Computed values

amorphous phase of In-Ga-Zn-O with 5:1:6 cation stoichiometry, Zn atom (bonded to 4 O; 2.46 Å from the defect) at interstitial H (charge -1; as a hydroxyl; nearest metals Zn at 2.1 Å, In at 2.4 Å, Zn at 2.5 Å, Zn at 2.6 Å and Zn at 2.9 Å) | r²SCAN (remark: not checked against measurements; a learned potential made the glass; the structure isn't a minimum in HSE06; it may ionize in a larger cell; metals trap two of the electrons, and in HSE06 such forms are almost never as stable as charge +1; includes a lasting rearrangement of the glass; without the cell's charged background, about 0.2 eV higher per unit of positive charge; with the core hole its sign may differ) | initial-state Zn 1s binding-energy shift (relative to its element's mean in the defect-free film): 0.26 eV | initial-state Zn 1s binding-energy shift (relative to the same atom without the defect): 0.38 eV
bare Co(0001), reaction CoCp2 → C10H9Co* + H* (by C-H scission; CoCp2 = bis(cyclopentadienyl)cobalt) at a full inhibitor layer of acetylacetone (enol) (bound by Hacac → C5H7O2* + ½ H2; 2.7 per nm²), 1.47 nm² cell, gas at 10 Pa | transition-state theory on rev-vdW-DF2//r2SCAN+rVV10 (remark: not checked against measurements; its electronic state is in doubt; the inhibitors move aside, over an unknown barrier; with estimated vibrations) | log10 of the net rate per site in s⁻¹, ignoring competing reactions (150 °C): -23.2 | log10 of the net rate per site in s⁻¹, ignoring competing reactions (250 °C): -19.1 | log10 of the net rate per site in s⁻¹, ignoring competing reactions (350 °C): -16.2
sphalerite-type GaN with Sc occupying 12.5% of the cation sublattice, stress-free, one quasi-random Ga42Sc6N48 cell | r²SCAN | lattice constant a: 4.546 Å
α-AlF3(01-12) at its fivefold site, ligand transfer F* + SiHCl(CH3)2 → Cl* + SiHF(CH3)2, which hands Cl to a top Al atom (originally bonded to 5 F), 1.92 nm² cell | HSE06-D3(BJ)//r2SCAN+rVV10 (remark: not checked against measurements) | adsorption energy before reaction (negative if bound): -1.04 eV | reaction energy (from the separated reactants to the adsorbed products, before desorption): -0.85 eV
the reaction BHF* → BH* + F* on Ir(211) | harmonic transition-state theory on RPBE//rev-vdW-DF2 | log10 of the forward rate constant in s⁻¹ (200 °C): 1.2 | log10 of the forward rate constant in s⁻¹ (300 °C): 3.0 | log10 of the forward rate constant in s⁻¹ (400 °C): 4.4 | log10 of the backward rate constant in s⁻¹ (300 °C, per site at unit coverages): 3.2
C54 TiSi₂ 38° (1̄ 0 2̄)/(3̄ 0 1̄) asymmetric GB, with a the shortest axis and c the longest | r²SCAN | radius of the largest interstitial hole, to the nearest nucleus: 2.11 Å
bare Cu(111), RuO4 adsorbed on a full inhibitor layer of butanoic acid (bound by nPrCOOH → C4H7O2* + ½ H2; 6.1 per nm²), 1.48 nm² cell, gas at 10 Pa | transition-state theory on optB88-vdW//r2SCAN+rVV10 (remark: not checked against measurements; it binds more strongly between the inhibitors; the adsorbed precursor is ionized, so this holds only at about one per cell; with estimated vibrations) | log10 of the equilibrium fractional coverage by the intact molecule, ignoring reactions (250 °C): -5.4
reaction Ru(EtCp)* → Ru(cyclo[C(CHCH3)CHCHCHCH])* + H* on Ru(10-11) | rev-vdW-DF2 (remark: this method missed its lab check) | activation barrier from the adsorbed reactant: 0.60 eV
clean Si0.25Ge0.75(001)-2×1, gain peak (mostly the Ge-H stretch of GeH3 bonded to Si) in the infrared difference spectrum (after less before, reacting groups only, field normal to the surface, 20 cm-1 line width) of the step GeH4(g) → GeH3* + H* (at the two atoms of one dimer (bare Si and bare Si)), 2.5 nm² cell | r2SCAN+rVV10 (remark: the product may have lower forms) | harmonic wavenumber: 2134 cm-1
MoS₂ monolayer on a polar CuBiP₂S₆ monolayer, 2×2 on 1×1 cells, the polar layer strained to fit, the polar layer's dipole away from MoS2, which lies on its side without the Cu | HSE06 on r2SCAN+rVV10 geometries (remark: not checked against measurements) | valence band maximum relative to the vacuum above (at Γ in the supercell's folded zone): -6.317 eV | share of the valence band maximum on layer 1 from the bottom: 7 % | share of the valence band maximum on layer 2 from the bottom: 93 % | conduction band minimum relative to the vacuum above (at K in the supercell's folded zone): -4.213 eV | share of the conduction band minimum on layer 1 from the bottom: 0.00 % | share of the conduction band minimum on layer 2 from the bottom: 100 %
α-cristobalite SiO₂(101) with 4.9 Q3 silanols (single Si-OH) per nm², reaction O-SiH2(NHtBu)* + NH3 → O-SiH2(NH2)* + tBuNH2 (co-reactant's ligand exchange; following O-H* + SiH2(NHtBu)2 → O-SiH2(NHtBu)* + tBuNH2; the grafted Si is bonded to one O of the surface), 1.63 nm² cell | RPBE//r2SCAN+rVV10 (remark: r2SCAN+rVV10 missed its lab check on barriers; a higher saddle may lie on the way; a lower path may exist) | activation barrier (from the adsorbed state): 1.23 eV | transition-state energy (relative to the separated reactants): 0.89 eV | overall barrier (largest rise from any state to a later one, desorption included): 1.23 eV
few-layer MoS₂ (5 layers, AbA CaC AcA CaC AbA stacking order), sites lettered from the bottom, anions in capitals | optB86b-vdW (remark: not checked against measurements) | valence band maximum relative to the vacuum above: -5.568 eV | conduction band minimum relative to the vacuum above: -4.593 eV